Calculated properties

Task: estimate the DFT-PBEsol result for monoclinic gallia (biaxially strained by +2% in the (001) plane).
Answer: calculated band gap 1.93 eV
Experiment gives unstrained Ga2O3 (C2/m) a band gap of 4.9 eV (direct).